{"compound": "regular Si-Si bond with added O near the interface of SiO2 on Si0.75Ge0.25(001) strained to Si", "system": "at a depth of 1.6 Å in the Si0.75Ge0.25 from interface 1", "method": "HSE06", "remark": "one site in one model; shallow levels aren't counted", "lowest-energy charge state over the entire Si0.75Ge0.25 bandgap [e]": 0.00}